DFT results

1. CsAgBr2, (100)-oriented slab, about 10 Å thick, with Li for the outermost Ag: HSEsol ionization energy 6.1 eV
2. Ba8RhPt3 in R-3m, neutral O interstitial, 24-atom cell: HSE06 density of states within about 0.4 eV of the Fermi level 0.506 states/eV per atom
3. LiAuP2 in Cc, zinc atom occupying a gold lattice site, 1 in 10: r2SCAN+SOC (remark: doubtful: it includes the strain energy of another functional's geometry) substitution energy 0.8 eV
4. ordered YPt2In0.5Ga0.5 in P-3m1, (10-10) facet, 11.5 Å film: HSE06 work function 3.7 eV
5. purple plague (AuAl2), vanadium atom occupying a gold lattice site, 1 in 8: r2SCAN+rVV10 (remark: doubtful: it includes the strain energy of another functional's geometry) substitution energy 3.2 eV
6. BiVO4 in Pnna, molybdenum atom occupying a vanadium lattice site, 1 in 8: DD-r2SCANH calculated widest gap near the Fermi level 2.052 eV, calculated gap between filled and empty levels 0.970 eV, net spin moment of the cell 1 μB, largest spin moment on one atom 0.433 μB
7. In2GaP2Sb in Imm2: PBEsol energy of formation -0.2 eV/atom
8. NaICl2 in P63/mmc: DD-PBE0 calculated widest gap near the Fermi level 3.692 eV, calculated gap between filled and empty levels 3.692 eV
9. CoNi2Cu3Al6 in Cmmm, Cd substituting for Al (8-fold site), 4.17% Cd: AM05 density of states within about 0.4 eV of the Fermi level 0.331 states/eV per atom
10. GaPO2S2 in P1, iodine atom occupying a sulfur lattice site (site 1 of 2), 1 in 12: optB86b-vdW (remark: doubtful: it includes the strain energy of another functional's geometry) substitution energy 1.8 eV
11. ordered Mg0.2Cd0.4Hg0.4S in I-4m2, (100) facet, 6.2 Å film: LDA calculated band gap 1.5 eV
12. PdIn2 in Fddd: HSE06 density of states within about 0.4 eV of the Fermi level 0.293 states/eV per atom
13. Sc6Rh5Ge in Immm: PBEsol density of states within about 0.4 eV of the Fermi level 0.492 states/eV per atom, shear modulus (Hill average) 51.03 GPa, Young's modulus (Hill average) 136.6 GPa, Poisson's ratio (Hill average) 0.338, longitudinal speed of sound in a polycrystal 5.399 km/s, transverse speed of sound in a polycrystal 2.668 km/s
14. Nb5Cr4Fe in P4/mmm: MGGAC density of states within about 0.2 eV of the Fermi level 0.869 states/eV per atom, spin polarisation near the Fermi level -44.38 %, largest spin moment on one atom 1.729 μB
15. ordered Hf0.75Ti0.25S0.5Se1.5 in C2: r2SCAN+D3(BJ) volume 24 Å³/atom
16. CaWO4 in I41/a, Fe substituting for W, 25% Fe: HSE06 lattice constant a 5.215 Å, lattice constant c 11.50 Å, mean distance from the doped site to its 4 nearest neighbours 1.633 Å, change in volume per atom -0.975 %